Computed values

r2SCAN predicts that Ru4NiAl4Ge [#8] has a mean distance from Ge to its 8 nearest neighbours of 2.540 Å and a mean distance from Al to its 8 nearest neighbours of 2.573 Å.

r2SCAN gives Y4Si3Ge3 [#8] a mean distance from Ge to its 8 nearest neighbours of 2.913 Å and a mean distance from Si to its 8 nearest neighbours of 2.861 Å.